Relaxed structures from a DFT study of these cases:
- an O vacancy with added S near the interface of amorphous SiO2 on amorphous InGaZnO4
- an O vacancy near the interface of amorphous SiO2 on amorphous InGaZnO4

They can include metastable forms and reference structures, such as a clean host or a free molecule. Learned potentials proposed many of the starting structures, and made any amorphous part.

A periodic cell (Ga20In20O149SSi35Zn20, charge +6), relaxed in HSE06:
245
Lattice="11 0 0 0 11 0 0 0 26.3236" pbc="T T T"
Si 9.454 10.057 0.122
O 4.738 10.199 0.192
Zn 8.863 2.026 0.274
O 6.789 1.804 0.439
Zn 0.455 5.76 0.425
O 7.819 10.02 0.367
O 10.059 0.526 0.477
O 1.695 7.337 0.499
O 2.026 2.293 0.627
O 4.707 3.559 0.71
O 2.028 10.21 0.711
Ga 6.31 0.039 0.756
O 9.545 6.003 0.896
In 5.466 5.694 1.045
O 6.565 7.494 1.081
O 10.168 9.014 1.145
In 0.913 0.758 1.532
In 8.582 7.66 1.477
Zn 2.926 3.557 1.842
Ga 1.154 8.649 1.795
O 9.113 3.139 1.865
O 1.039 4.59 2.046
O 4.121 5.452 2.622
O 6.172 10.797 2.572
Ga 10.658 3.541 2.732
Zn 4.639 9.495 2.722
O 2.847 8.562 2.841
Zn 7.82 2.232 2.861
O 0.255 7.398 2.95
O 0.71 10.226 3.059
O 0.501 1.972 3.18
O 8.215 8.46 3.39
O 3.641 0.022 3.538
O 6.672 5.426 3.481
Zn 1.138 5.818 3.514
O 6.19 2.78 3.608
O 3.434 3.007 3.688
Ga 5.047 4.253 3.743
Zn 3.719 7.053 3.743
Zn 7.654 10.269 3.833
O 8.583 0.985 4.117
Ga 2.248 10.013 4.083
In 5.201 1.094 4.197
Zn 6.818 7.262 4.206
O 10.162 4.245 4.412
In 10.04 8.091 4.398
O 5.189 8.252 4.36
In 10.646 0.694 4.607
In 8.141 4.631 4.653
O 2.386 6.108 4.919
Ga 2.627 2.204 5.147
O 9.953 9.865 5.348
O 1.688 0.634 5.419
O 8.444 6.62 5.363
O 6.468 10.878 5.404
O 4.816 4.643 5.553
O 2.186 9.049 5.641
O 4.292 1.881 6.048
O 0.047 7.059 6.01
Zn 5.393 9.278 6.061
O 7.419 3.347 6.169
Zn 10.751 3.537 6.25
In 7.915 1.203 6.329
O 1.798 3.511 6.315
Ga 3.128 4.922 6.269
Ga 1.83 7.411 6.325
O 10.027 1.72 6.454
Ga 9.513 6.523 6.844
Ga 5.489 3.486 6.857
O 3.232 6.507 7.233
O 6.545 8.146 7.247
Zn 10.056 10.009 7.188
In 2.111 10.407 7.247
O 9.563 4.791 7.398
O 4.224 10.117 7.408
Ga 4.53 0.884 7.778
O 6.084 1.895 7.818
O 8.324 10.677 7.763
O 3.812 3.943 7.936
Ga 8.01 3.982 7.99
O 6.357 4.847 8.047
O 9.399 7.953 8.094
Zn 5.798 6.674 8.165
O 1.56 8.307 8.221
Ga 7.742 9.027 8.264
O 0.368 10.741 8.312
O 2.744 1.197 8.396
Ga 2.258 2.991 8.466
Zn 10.219 1.473 8.658
O 8.445 2.396 8.768
O 0.452 3.111 8.977
O 0.689 5.968 8.997
Ga 10.982 7.661 9.054
In 2.766 6.813 9.196
Ga 6.795 1.751 9.613
O 4.729 7.66 9.597
O 5.029 0.592 9.724
Zn 4.778 4.099 9.789
Ga 10.79 4.583 9.894
O 8.915 5.364 10.047
O 7.273 9.252 10.008
In 5.173 9.613 10.121
Zn 0.725 10.1 10.186
O 3.058 3.076 10.278
O 6.379 3.352 10.448
O 10.229 0.337 10.535
O 3.706 5.638 10.648
O 0.024 8.312 10.745
In 3.057 1.079 10.768
O 6.76 6.263 10.789
O 2.543 10.005 10.844
O 7.433 1.008 11.188
S 8.069 5.686 11.321
In 8.536 10.3 11.31
Ga 4.992 6.846 11.445
O 0.673 5.085 11.488
O 9.694 3.028 11.637
Zn 2.517 4.307 11.654
O 8.794 6.851 11.942
Ga 10.638 1.458 11.985
O 4.941 8.734 12.058
O 1.454 1.742 12.178
In 7.6 2.869 12.164
In 0.256 7.033 12.415
O 3.987 0.466 12.521
Zn 10.801 4.056 12.911
In 2.924 9.46 12.885
O 9.941 0.105 13.131
O 5.701 2.667 13.101
O 7.718 9.603 13.093
O 4.672 6.255 13.156
O 2.239 7.29 13.252
Si 4.941 1.278 13.543
O 2.832 4.555 13.551
O 10.431 8.539 13.6
Zn 8.526 7.939 13.744
Ga 5.856 9.259 13.682
O 10.398 5.691 13.795
Si 3.233 6.128 13.881
O 1.346 10.427 13.932
O 5.987 0.157 14.019
O 8.308 2.158 14.124
Si 10.774 10.041 14.079
O 10.902 2.611 14.165
Zn 7.906 0.268 14.268
In 1.827 1.603 14.298
O 6.594 7.752 14.435
O 3.919 1.964 14.619
In 4.833 3.935 14.597
O 4.115 9.305 14.622
O 6.438 5.074 14.999
Si 9.544 2.626 15.088
Si 9.804 5.596 15.299
O 8.546 6.63 15.359
O 3.507 5.976 15.512
Si 6.871 6.526 15.475
O 9.253 4.121 15.578
O 10.146 10.189 15.563
Si 4.055 9.694 16.235
O 9.737 1.651 16.337
O 1.642 1.883 16.255
O 10.978 5.998 16.274
O 5.398 10.522 16.499
O 7.867 10.945 16.5
O 2.769 10.56 16.624
Si 9.49 0.11 16.73
O 4.376 3.882 16.794
Si 3.499 5.297 17.033
O 6.467 6.975 16.954
O 4.188 8.367 17.105
O 6.182 1.894 17.262
Si 6.487 0.296 17.359
Si 2.356 0.979 17.354
O 2.019 4.961 17.512
Si 0.528 5.585 17.726
Si 4.891 2.682 17.878
Si 5.244 7.439 17.905
O 3.692 1.64 18
O 4.331 6.111 18.132
O 9.981 10.722 18.183
O 10.55 4.526 18.432
O 0.604 6.987 18.485
O 1.366 0.72 18.583
O 6.551 10.743 18.864
Si 10.887 0.647 19.196
O 10.069 2.038 19.247
O 5.9 8.175 19.182
O 5.332 3.353 19.258
Si 10.326 3.555 19.711
O 2.643 8.076 19.728
Si 1.204 7.363 19.919
Si 5.941 9.647 19.911
O 4.399 9.957 20.28
O 3.147 4.039 20.43
O 0.04 0.004 20.646
O 0.676 3.501 20.577
Si 4.733 3.953 20.637
O 9.093 4.107 20.622
O 0.225 8.391 20.667
O 1.381 6.016 20.775
O 5.277 5.463 20.865
Si 3.375 8.889 20.924
Si 1.781 4.504 21.125
O 6.748 9.695 21.297
Si 0.638 9.747 21.451
O 2.24 9.73 21.708
O 4.113 7.757 21.846
O 5.062 3.037 21.926
Si 5.01 6.442 22.12
Si 8.842 3.963 22.208
O 7.583 3.034 22.546
O 6.458 6.958 22.59
O 1.928 4.445 22.728
O 6.117 0.829 22.79
Si 6.813 10.374 22.782
Si 6.147 2.42 22.949
O 10.222 3.423 22.851
O 8.92 8.036 22.865
O 10.94 9.767 22.886
O 8.578 5.392 22.995
O 8.399 10.607 23.073
Si 7.908 6.856 23.241
O 4.337 5.505 23.291
Si 9.474 9.463 23.416
Si 2.936 4.917 23.874
O 6.159 9.488 23.957
Si 10.622 3.369 24.407
O 5.793 2.788 24.517
O 0.769 2.253 24.67
O 2.325 6.198 24.68
O 3.042 3.579 24.83
O 7.677 6.877 24.87
O 9.692 9.427 25.012
O 2.993 0.764 25.109
O 9.15 3.06 25.095
O 10.895 4.814 25.115
O 2.986 8.924 25.05
Si 2.258 2.232 25.323
In 6.071 8.244 25.49
In 8.715 5.123 25.559
Si 2.835 7.397 25.632
Si 3.189 10.327 25.873
Si 5.955 3.114 26.088
O 4.379 7.021 26.059
O 6.869 4.466 26.307

A periodic cell (Ga20In20O149SSi35Zn20, charge +5, net moment 1 μB), relaxed in HSE06:
245
Lattice="11 0 0 0 11 0 0 0 26.3236" pbc="T T T"
Si 9.425 10.056 0.134
O 4.747 10.19 0.103
O 6.761 1.802 0.343
O 7.777 10.009 0.317
Zn 8.826 2.051 0.367
O 10.019 0.522 0.533
Zn 0.457 5.732 0.513
O 1.68 7.335 0.46
O 4.659 3.585 0.613
Ga 6.286 0.068 0.727
O 2.019 2.3 0.659
O 2.035 10.207 0.711
In 5.398 5.687 0.935
O 9.532 5.988 0.905
O 6.53 7.469 1.078
O 10.128 8.991 1.139
In 8.549 7.63 1.484
In 0.91 0.729 1.55
Ga 1.181 8.596 1.805
Zn 2.95 3.546 1.924
O 9.146 3.134 1.957
O 1.098 4.612 2.108
O 6.127 10.771 2.517
Ga 10.732 3.529 2.743
O 4.261 5.425 2.65
Zn 4.647 9.457 2.728
O 2.861 8.52 2.817
O 0.271 7.345 2.933
Zn 7.873 2.33 3.069
O 0.71 10.155 3.078
O 0.509 1.928 3.204
O 6.071 2.718 3.27
O 3.607 0.03 3.44
O 8.219 8.51 3.354
O 6.853 5.393 3.675
Zn 3.722 7.006 3.722
O 3.422 3.008 3.757
Ga 5.253 4.291 3.771
Zn 0.993 5.76 3.754
Zn 7.577 10.277 3.767
O 8.618 0.905 4.128
In 5.149 1.129 4.136
Ga 2.281 9.991 4.075
Zn 6.871 7.271 4.254
O 5.207 8.227 4.312
In 10.083 8.188 4.324
O 10.384 4.363 4.415
In 10.671 0.654 4.652
In 8.348 4.724 4.934
O 2.465 6.094 4.99
Ga 2.647 2.159 5.179
O 8.6 6.808 5.323
O 6.411 10.867 5.335
O 1.693 0.594 5.452
O 10.145 9.827 5.473
O 4.912 4.6 5.582
O 2.524 9.06 5.631
O 7.327 3.151 5.817
O 0.203 7.11 5.933
O 4.274 1.744 6.036
Zn 5.305 9.302 6.002
In 7.909 1.165 6.283
Zn 10.845 3.556 6.259
Ga 3.245 4.902 6.285
O 10.043 1.776 6.402
O 1.894 3.504 6.404
Ga 1.971 7.476 6.375
Ga 9.692 6.599 6.773
Ga 5.785 3.561 6.88
O 9.424 4.801 7.062
O 6.436 8.066 7.099
O 3.414 6.46 7.322
Zn 10.104 9.8 7.336
In 2.146 10.378 7.283
O 4.348 10.102 7.595
O 8.324 10.585 7.68
Ga 4.568 0.937 7.766
O 6.188 1.868 7.777
Zn 5.462 6.647 7.938
O 4.005 3.872 7.961
O 6.566 4.946 7.98
O 9.325 7.864 8.144
O 1.682 8.414 8.095
Ga 7.609 8.96 8.113
O 2.756 1.173 8.378
Zn 10.267 1.508 8.42
Ga 2.374 2.984 8.392
O 0.345 10.801 8.351
Ga 8.238 4.31 8.534
O 8.544 2.5 8.774
O 0.553 3.028 8.885
O 0.729 5.927 8.925
In 2.591 6.913 9.219
Ga 6.865 1.81 9.54
Ga 10.256 6.958 9.499
O 4.588 7.679 9.578
O 4.983 0.708 9.746
Zn 4.769 4.111 9.849
O 9.324 5.302 9.76
Ga 0.005 4.431 9.883
O 7.091 9.187 9.85
In 4.986 9.665 9.862
Zn 0.643 9.783 10.051
O 3.041 3.086 10.29
O 6.497 3.452 10.374
In 2.948 1.064 10.716
O 3.605 5.676 10.656
O 10.171 10.919 10.747
O 10.998 7.997 10.769
O 2.45 9.971 10.804
O 6.521 6.278 11.029
O 7.412 0.987 11.099
In 8.316 10.159 11.184
Ga 4.785 6.986 11.419
O 0.691 5.002 11.529
O 9.649 2.837 11.639
Zn 2.555 4.329 11.69
Ga 10.547 1.235 11.987
S 7.589 5.917 12.036
O 4.859 8.861 11.998
In 7.578 2.794 12.143
O 8.611 7.025 12.052
O 1.337 1.681 12.166
O 3.859 0.517 12.517
In 0.234 6.968 12.571
Zn 10.705 3.951 12.834
In 2.884 9.512 12.853
O 5.639 2.684 13.024
O 7.665 9.624 13.062
O 4.611 6.46 13.185
O 2.16 7.295 13.341
O 9.907 0.187 13.444
Si 4.877 1.298 13.495
O 2.913 4.59 13.582
Ga 5.793 9.28 13.631
O 10.426 8.557 13.68
O 10.219 5.595 13.76
O 5.95 0.191 13.944
Si 3.224 6.185 13.935
Zn 8.533 8.101 13.928
O 1.342 10.426 13.988
O 8.251 2.225 14.143
Zn 7.889 0.309 14.213
Si 10.781 10.042 14.223
In 1.768 1.618 14.275
O 10.898 2.722 14.269
O 6.584 7.861 14.534
O 3.892 1.98 14.609
In 4.804 3.92 14.599
O 4.07 9.325 14.604
O 6.364 5.13 14.954
Si 9.509 2.635 15.118
Si 9.722 5.547 15.308
O 8.501 6.627 15.396
Si 6.821 6.556 15.487
O 3.473 6.022 15.561
O 9.157 4.101 15.685
O 10.22 10.075 15.744
O 1.641 1.875 16.241
O 10.956 5.96 16.214
Si 4.034 9.7 16.215
O 9.714 1.601 16.32
O 5.369 10.552 16.446
O 7.848 10.919 16.478
O 2.749 10.541 16.66
Si 9.466 0.078 16.773
O 4.354 3.893 16.796
O 6.432 6.916 16.992
Si 3.468 5.3 17.05
O 4.202 8.378 17.089
O 6.159 1.895 17.24
Si 6.464 0.293 17.322
Si 2.33 0.974 17.351
O 1.984 4.94 17.506
Si 0.503 5.596 17.688
Si 4.869 2.678 17.865
Si 5.212 7.432 17.919
O 3.666 1.642 18.003
O 4.273 6.123 18.162
O 9.884 10.763 18.269
O 10.512 4.582 18.441
O 0.617 7.022 18.406
O 1.309 0.735 18.562
O 6.516 10.737 18.825
Si 10.848 0.689 19.222
O 5.325 3.358 19.234
O 5.879 8.171 19.187
O 10.041 2.088 19.264
Si 10.309 3.605 19.722
O 2.651 8.091 19.697
Si 1.199 7.396 19.853
Si 5.933 9.652 19.896
O 4.397 9.964 20.29
O 3.143 4.076 20.394
O 0.672 3.528 20.559
Si 4.727 3.961 20.613
O 0.22 8.44 20.58
O 0.047 0.058 20.675
O 9.102 4.165 20.66
O 1.352 6.045 20.709
O 5.287 5.461 20.854
Si 3.374 8.884 20.914
Si 1.776 4.543 21.088
O 6.77 9.711 21.259
Si 0.634 9.761 21.427
O 2.233 9.721 21.691
O 4.107 7.743 21.826
O 5.048 3.019 21.88
Si 5.013 6.433 22.116
Si 8.841 3.982 22.242
O 7.569 3.054 22.528
O 6.462 6.944 22.579
O 1.917 4.487 22.686
O 6.131 0.833 22.762
Si 6.83 10.379 22.753
Si 6.135 2.425 22.918
O 10.208 3.421 22.894
O 8.914 8.038 22.882
O 10.945 9.728 22.863
O 8.417 10.615 23.036
O 8.574 5.398 23.055
O 4.333 5.489 23.274
Si 7.894 6.871 23.274
Si 9.478 9.47 23.416
Si 2.913 4.932 23.852
O 6.183 9.463 23.901
O 5.749 2.814 24.461
Si 10.605 3.354 24.457
O 2.307 6.235 24.616
O 0.748 2.233 24.703
O 2.984 3.599 24.81
O 7.658 6.906 24.894
O 2.936 8.952 25.008
O 9.707 9.48 25.006
O 2.983 0.789 25.115
O 9.14 3.046 25.149
O 10.904 4.795 25.159
Si 2.239 2.25 25.354
In 6.071 8.321 25.522
In 8.713 5.129 25.564
Si 2.802 7.423 25.585
Si 3.173 10.338 25.852
Si 5.931 3.118 26.037
O 4.352 7.061 26.005
O 6.854 4.464 26.264

A periodic cell (Ga20In20O149SSi35Zn20, charge +5, net moment 1 μB), relaxed in HSE06:
245
Lattice="11 0 0 0 11 0 0 0 26.3236" pbc="T T T"
Si 9.384 10.038 0.124
O 4.719 10.211 0.114
O 6.74 1.818 0.337
O 7.728 10.012 0.261
Zn 8.809 2.058 0.371
O 9.975 0.506 0.53
Zn 0.468 5.721 0.507
O 1.675 7.34 0.486
O 1.988 2.303 0.647
O 4.632 3.603 0.597
Ga 6.261 0.088 0.714
O 2.009 10.213 0.715
In 5.393 5.709 0.925
O 9.549 5.961 0.939
O 6.582 7.455 1.086
O 10.075 8.986 1.149
In 0.871 0.732 1.544
In 8.581 7.581 1.606
Ga 1.162 8.599 1.833
Zn 2.965 3.514 1.918
O 9.157 3.121 1.968
O 1.114 4.618 2.119
O 6.128 10.795 2.507
O 4.329 5.446 2.677
Zn 4.652 9.47 2.733
Ga 10.737 3.543 2.757
O 2.855 8.52 2.826
O 0.231 7.362 2.972
Zn 7.91 2.335 3.121
O 0.711 10.164 3.079
O 0.497 1.929 3.21
O 6.107 2.767 3.27
O 3.615 0.023 3.447
O 8.237 8.504 3.454
O 3.436 2.963 3.733
Zn 3.754 7.023 3.727
Ga 5.354 4.361 3.795
O 6.929 5.456 3.777
Zn 1.014 5.782 3.755
Zn 7.539 10.272 3.775
In 5.129 1.185 4.103
Ga 2.283 9.989 4.076
O 8.621 0.869 4.154
O 5.224 8.251 4.317
O 10.4 4.381 4.431
Zn 6.9 7.31 4.435
In 10.09 8.158 4.446
In 10.675 0.64 4.659
O 2.494 6.122 4.982
In 8.393 4.766 5.052
Ga 2.646 2.175 5.17
O 6.37 10.898 5.324
O 1.702 0.612 5.455
O 8.649 6.846 5.503
O 4.907 4.626 5.59
O 2.571 9.073 5.64
O 10.339 9.806 5.558
O 7.32 3.16 5.825
O 4.278 1.78 6.033
O 0.248 7.059 5.989
Zn 5.259 9.336 5.997
In 7.888 1.165 6.293
Zn 10.863 3.554 6.256
Ga 3.232 4.926 6.282
O 10.034 1.785 6.387
O 1.901 3.517 6.394
Ga 1.994 7.504 6.405
Ga 5.77 3.563 6.88
Ga 9.802 6.563 6.943
O 9.42 4.761 7.114
O 6.369 8.033 7.081
In 2.112 10.419 7.262
O 3.322 6.441 7.396
Zn 10.099 9.796 7.413
O 4.336 10.125 7.607
O 8.294 10.522 7.618
Ga 4.564 0.958 7.745
O 6.189 1.863 7.773
O 4.015 3.868 7.96
O 6.533 4.935 8.017
Zn 5.359 6.654 7.962
O 1.665 8.488 8.095
Ga 7.569 8.91 8.089
O 9.314 7.862 8.267
O 2.761 1.185 8.374
Zn 10.268 1.542 8.382
Ga 2.39 2.993 8.382
O 0.334 10.857 8.396
Ga 8.191 4.254 8.582
O 8.524 2.436 8.771
O 0.569 5.958 8.838
O 0.575 3.03 8.861
In 2.417 6.961 9.309
Ga 6.835 1.748 9.552
O 4.486 7.696 9.586
Ga 10.139 6.963 9.709
O 4.993 0.743 9.751
Zn 4.789 4.116 9.832
Ga 0.003 4.442 9.819
O 9.283 5.197 9.816
O 6.997 9.211 9.8
In 4.895 9.684 9.819
Zn 0.721 9.745 10.018
O 3.055 3.098 10.292
O 6.527 3.434 10.376
In 2.96 1.086 10.709
O 3.598 5.682 10.657
O 0.465 7.836 10.711
O 2.545 9.986 10.765
O 10.185 10.697 10.846
O 6.593 6.456 10.978
O 7.434 0.917 11.1
In 8.266 10.043 11.178
O 8.874 7.353 11.32
Ga 4.769 7.008 11.395
O 0.699 4.973 11.495
O 9.64 2.744 11.623
Zn 2.572 4.335 11.691
S 7.806 6.391 11.86
Ga 10.532 1.139 11.951
O 4.878 8.866 12.014
O 1.315 1.62 12.137
In 7.581 2.732 12.123
O 3.836 0.532 12.539
In 0.334 6.956 12.602
Zn 10.665 3.929 12.759
In 2.921 9.523 12.84
O 5.655 2.657 13.023
O 7.683 9.537 13.102
O 4.678 6.478 13.171
O 2.223 7.293 13.387
O 9.919 0.188 13.486
Si 4.886 1.282 13.506
O 2.977 4.597 13.579
O 10.12 5.622 13.664
O 10.424 8.533 13.656
Ga 5.802 9.234 13.656
O 5.966 0.162 13.914
Si 3.304 6.184 13.941
O 1.354 10.389 13.982
O 8.264 2.211 14.122
Zn 7.894 0.3 14.186
In 1.776 1.609 14.235
O 10.928 2.768 14.246
Zn 8.575 8.23 14.242
Si 10.796 10.018 14.212
O 3.914 1.973 14.627
In 4.85 3.899 14.604
O 4.082 9.31 14.613
O 6.598 7.903 14.699
O 6.417 5.129 14.887
Si 9.535 2.619 15.08
Si 9.727 5.519 15.252
Si 6.84 6.519 15.532
O 8.53 6.618 15.455
O 9.155 4.083 15.646
O 3.555 6.015 15.565
O 10.174 9.994 15.721
O 0.006 5.892 16.119
O 1.631 1.781 16.204
Si 4.066 9.674 16.225
O 9.75 1.561 16.26
O 5.366 10.585 16.43
O 7.853 10.909 16.474
Si 9.474 0.054 16.748
O 2.763 10.469 16.701
O 4.4 3.889 16.798
Si 3.499 5.287 17.05
O 6.456 6.765 17.061
O 4.309 8.352 17.078
Si 6.473 0.285 17.325
Si 2.342 0.925 17.338
O 6.189 1.89 17.266
O 2.005 4.912 17.459
Si 0.522 5.568 17.624
Si 4.881 2.662 17.869
O 3.673 1.629 17.962
Si 5.251 7.379 17.953
O 4.253 6.113 18.194
O 9.912 10.75 18.237
O 0.622 7.008 18.321
O 10.528 4.569 18.397
O 1.331 0.724 18.564
O 6.524 10.698 18.815
Si 10.86 0.684 19.201
O 10.056 2.084 19.216
O 5.304 3.335 19.25
O 5.916 8.133 19.212
O 2.634 8.082 19.643
Si 10.313 3.6 19.688
Si 1.178 7.393 19.782
Si 5.937 9.627 19.9
O 4.391 9.932 20.254
O 3.128 4.09 20.403
O 0.664 3.526 20.547
O 0.197 8.444 20.5
Si 4.709 3.949 20.624
O 9.097 4.144 20.619
O 1.312 6.044 20.643
O 0.028 0.056 20.659
O 5.292 5.441 20.859
Si 3.354 8.861 20.873
Si 1.752 4.561 21.075
O 6.755 9.72 21.269
Si 0.61 9.742 21.388
O 2.211 9.698 21.645
O 4.075 7.717 21.787
O 5.017 3.001 21.889
Si 4.996 6.425 22.109
Si 8.824 3.978 22.206
O 7.548 3.051 22.488
O 6.435 6.956 22.575
O 1.878 4.55 22.676
O 6.122 0.833 22.787
O 10.928 9.691 22.826
Si 6.822 10.379 22.768
Si 6.123 2.427 22.918
O 10.181 3.419 22.881
O 8.889 8.037 22.867
O 8.554 5.401 22.987
O 8.411 10.613 23.042
Si 7.876 6.859 23.249
O 4.31 5.488 23.268
Si 9.467 9.458 23.408
Si 2.89 4.939 23.851
O 6.173 9.456 23.907
Si 10.573 3.362 24.446
O 5.749 2.844 24.456
O 0.712 2.236 24.695
O 2.316 6.226 24.663
O 2.955 3.586 24.778
O 7.658 6.879 24.872
O 2.911 8.956 25.018
O 9.708 9.467 24.999
O 2.949 0.787 25.106
O 10.883 4.805 25.146
O 9.113 3.062 25.15
Si 2.206 2.246 25.341
In 8.705 5.143 25.591
Si 2.805 7.434 25.613
In 6.136 8.341 25.551
Si 3.148 10.343 25.858
Si 5.916 3.134 26.036
O 4.363 7.103 26.031
O 6.843 4.474 26.282

A periodic cell (Ga20In20O149SSi35Zn20, charge +4), relaxed in HSE06:
245
Lattice="11 0 0 0 11 0 0 0 26.3236" pbc="T T T"
Si 9.273 9.977 0.149
O 4.661 10.211 0.126
O 7.61 10.009 0.16
O 6.685 1.816 0.317
Zn 8.755 2.036 0.405
O 9.882 0.45 0.545
O 1.658 7.306 0.515
O 4.577 3.589 0.586
Zn 0.428 5.698 0.581
Ga 6.196 0.097 0.708
O 1.928 2.235 0.662
O 1.968 10.164 0.728
In 5.34 5.71 0.897
O 9.507 5.917 1.031
O 6.545 7.446 1.112
O 9.876 8.955 1.234
In 0.788 0.656 1.541
In 8.505 7.496 1.776
Zn 2.958 3.418 1.917
Ga 1.245 8.533 1.914
O 9.157 3.067 2.01
O 1.127 4.561 2.14
O 6.172 10.792 2.502
O 4.425 5.422 2.707
Ga 10.75 3.483 2.782
Zn 4.734 9.415 2.775
O 2.919 8.463 2.851
O 0.262 7.311 3.014
O 0.76 10.094 3.086
O 0.465 1.842 3.221
Zn 7.964 2.276 3.23
O 6.161 2.788 3.24
O 3.689 10.944 3.465
O 8.249 8.435 3.63
O 3.418 2.81 3.692
Ga 5.538 4.422 3.795
Zn 1.052 5.718 3.799
Zn 3.846 6.984 3.755
Zn 7.523 10.211 3.814
O 7.051 5.53 3.905
In 5.13 1.22 4.065
Ga 2.333 9.959 4.098
O 8.655 0.768 4.199
O 5.288 8.22 4.343
O 10.456 4.328 4.452
In 10.131 8.036 4.554
In 10.702 0.537 4.692
Zn 6.97 7.324 4.803
O 2.58 6.071 4.966
Ga 2.659 2.128 5.179
In 8.484 4.762 5.162
O 6.344 10.905 5.324
O 1.754 0.545 5.455
O 4.92 4.557 5.544
O 2.718 9.034 5.65
O 10.585 9.687 5.606
O 8.796 6.801 5.723
O 7.354 3.092 5.777
O 4.308 1.777 6.038
O 0.377 6.923 6.007
Zn 5.201 9.355 5.977
In 7.902 1.108 6.326
Zn 10.892 3.448 6.274
Ga 3.264 4.869 6.281
O 10.063 1.692 6.399
O 1.911 3.463 6.384
Ga 2.091 7.466 6.391
Ga 5.777 3.491 6.819
O 6.388 7.966 6.977
O 9.465 4.617 7.122
Ga 10.075 6.393 7.152
In 2.153 10.377 7.264
O 3.329 6.375 7.421
Zn 10.169 9.652 7.437
O 8.364 10.398 7.516
O 4.366 10.118 7.64
Ga 4.591 0.953 7.747
O 6.207 1.846 7.785
O 4.003 3.837 7.925
O 6.538 4.908 7.889
Zn 5.356 6.63 7.958
Ga 7.622 8.798 8.014
O 1.718 8.438 8.068
O 9.336 7.815 8.325
O 2.804 1.169 8.396
Zn 10.287 1.451 8.391
Ga 2.376 2.975 8.393
O 0.389 10.796 8.361
Ga 8.131 4.162 8.534
O 8.511 2.332 8.764
O 0.381 5.906 8.784
O 0.565 2.981 8.868
In 2.323 6.896 9.321
Ga 6.809 1.745 9.624
O 4.551 7.663 9.561
O 7.027 9.252 9.699
O 5.082 0.724 9.789
Zn 4.759 4.174 9.773
O 9.162 5.089 9.768
Ga 10.032 6.858 9.814
In 4.905 9.653 9.818
Ga 10.799 4.224 9.958
Zn 0.741 9.732 10.004
O 6.519 3.501 10.241
O 3.074 3.115 10.274
O 3.584 5.705 10.628
O 0.494 7.833 10.633
In 3.003 1.106 10.711
O 10.212 10.849 10.692
O 2.556 10.021 10.758
In 8.292 10.187 10.985
O 6.632 6.39 11.093
O 7.564 1.131 11.252
O 9.867 2.954 11.416
O 0.7 5.052 11.432
Ga 4.853 7.006 11.382
O 9.03 7.057 11.46
Zn 2.558 4.365 11.657
Ga 10.594 1.264 11.832
In 7.686 3.23 11.997
O 4.857 8.89 11.993
O 1.373 1.688 12.119
S 7.81 6.185 12.087
O 3.891 0.585 12.524
In 0.292 7.029 12.554
Zn 10.82 4.018 12.822
In 2.912 9.55 12.832
O 7.632 9.612 12.854
O 5.686 2.785 12.955
O 4.622 6.468 13.152
O 9.912 0.294 13.317
O 2.184 7.371 13.373
Si 4.933 1.401 13.456
O 10.351 8.634 13.511
Zn 7.898 0.553 13.559
O 2.878 4.649 13.557
Ga 5.815 9.37 13.601
O 10.209 5.67 13.713
Zn 8.466 8.124 13.819
O 6.017 0.285 13.902
O 8.336 2.435 13.894
Si 3.235 6.231 13.914
O 1.304 10.446 13.913
Si 10.724 10.1 14.106
In 1.803 1.637 14.231
O 10.953 2.795 14.237
In 4.856 4.019 14.533
O 3.936 2.078 14.571
O 6.592 8.02 14.621
O 4.095 9.434 14.584
O 6.4 5.252 14.899
Si 9.515 2.706 15.008
Si 9.722 5.606 15.273
O 8.529 6.712 15.392
O 3.498 6.072 15.536
Si 6.849 6.66 15.492
O 9.164 4.152 15.633
O 10.11 10.097 15.596
O 9.593 1.605 16.153
O 1.614 1.854 16.197
O 10.973 5.964 16.184
Si 4.063 9.777 16.201
O 5.348 10.686 16.446
Si 9.426 0.091 16.691
O 2.746 10.56 16.667
O 7.833 10.866 16.702
O 4.41 3.97 16.76
Si 3.491 5.351 17.023
O 6.46 6.937 17.019
O 4.26 8.44 17.049
Si 2.354 1.014 17.326
O 6.216 1.969 17.276
Si 6.45 0.35 17.386
O 2.007 4.968 17.471
Si 0.514 5.596 17.661
Si 4.901 2.75 17.833
O 3.697 1.714 17.914
Si 5.228 7.484 17.914
O 4.262 6.192 18.146
O 10.071 10.782 18.11
O 10.541 4.569 18.425
O 0.594 7.019 18.392
O 1.406 0.847 18.606
O 6.347 10.831 18.906
Si 10.906 0.705 19.155
O 10.047 2.076 19.196
O 5.283 3.428 19.226
O 5.85 8.224 19.202
Si 10.3 3.582 19.695
O 2.588 8.072 19.738
Si 1.131 7.383 19.859
Si 5.852 9.69 19.947
O 3.092 4.101 20.411
O 4.318 9.939 20.382
O 0.028 0.038 20.603
O 0.635 3.495 20.579
Si 4.677 3.982 20.616
O 9.075 4.113 20.624
O 0.138 8.418 20.582
O 1.252 6.023 20.706
O 5.235 5.476 20.89
Si 3.292 8.852 20.975
Si 1.716 4.539 21.104
O 6.718 9.741 21.295
Si 0.547 9.751 21.416
O 2.135 9.68 21.735
O 5 3.01 21.86
O 4.008 7.707 21.89
Si 8.792 3.97 22.211
Si 4.946 6.42 22.169
O 7.521 3.038 22.499
O 6.386 6.948 22.63
O 1.851 4.507 22.703
O 6.053 0.838 22.81
O 10.826 9.777 22.835
Si 6.739 10.376 22.805
Si 6.082 2.434 22.914
O 10.138 3.423 22.915
O 8.836 8.045 22.879
O 8.52 5.405 22.957
O 8.314 10.606 23.151
O 4.279 5.447 23.312
Si 7.845 6.848 23.265
Si 9.399 9.46 23.454
Si 2.853 4.901 23.884
O 6.047 9.438 23.905
O 5.698 2.869 24.444
Si 10.516 3.361 24.483
O 0.643 2.222 24.722
O 2.279 6.192 24.688
O 2.898 3.545 24.807
O 7.649 6.862 24.891
O 2.856 8.929 25.021
O 9.68 9.402 25.039
O 2.876 0.748 25.1
O 9.059 3.065 25.192
O 10.834 4.801 25.193
Si 2.14 2.205 25.358
Si 2.771 7.412 25.623
In 6.151 8.358 25.577
In 8.673 5.147 25.659
Si 3.097 10.313 25.866
Si 5.867 3.132 26.029
O 4.337 7.104 26.025
O 6.792 4.471 26.29
